Calculated properties

* Ga$_{2}$NAs (P3m1, #156), biaxially strained by +1% in the (0001) plane: r²SCAN c-axis resistivity scaling figure of merit (ρ$_{0λ}$) 112.9 10⁻¹⁶ Ω m², E$_{strain}$ 2.187 meV/atom, mean in-plane normal stress in the tension-positive convention 2.027 GPa
* MgRu2ZnGa2 (P-3m1): r²SCAN c-axis resistivity scaling figure of merit (ρ$_{0λ}$) 32.41 10⁻¹⁶ Ω m²
* TiNi3Li2 (P4/mmm), on the lattice of TiNi3Zn2: GGA-PBEsol c-axis resistivity scaling figure of merit (ρ$_{0λ}$) 10.65 10⁻¹⁶ Ω m²
* AuIn2Cu2Sb (R-3m): r²SCAN c-axis resistivity scaling figure of merit (ρ$_{0λ}$) 12.44 10⁻¹⁶ Ω m²
* SrZn$_{2}$PtGe (I4mm, #107), same cell size and shape as SrMg$_{2}$PtGe: r²SCAN c-axis resistivity scaling figure of merit (ρ$_{0λ}$) 11.73 10⁻¹⁶ Ω m²
* CuInSn (P4/nmm, #129): r²SCAN c-axis resistivity scaling figure of merit (ρ$_{0λ}$) 11.43 10⁻¹⁶ Ω m²
* Mg$_{2}$Y$_{3}$Al (P$\bar{3}$m1, #164), same cell size and shape as Mg$_{2}$Y$_{3}$In: GGA-PBEsol c-axis resistivity scaling figure of merit (ρ$_{0λ}$) 17.73 10⁻¹⁶ Ω m²
* Ag$_{5}$In (P4/mmm, #123): r²SCAN c-axis resistivity scaling figure of merit (ρ$_{0λ}$) 10.53 10⁻¹⁶ Ω m²